{"compound": "low-density amorphous structure of InGaZnO4 at 5.24 grams per cubic centimetre", "system": "In atom (bonded to 5 O; 3.97 Å from the defect) at interstitial H (charge -1; as H on metal; nearest metals Zn at 1.6 Å, Zn at 1.7 Å, Ga at 2.7 Å, Zn at 3.1 Å and In at 3.1 Å)", "method": "HSE06 on r2SCAN geometries", "remark": "such values missed their lab check, which had only other elements; a learned potential made the glass; usually not the lowest form at this charge", "C_Q(¹¹⁵In) [MHz]": -364}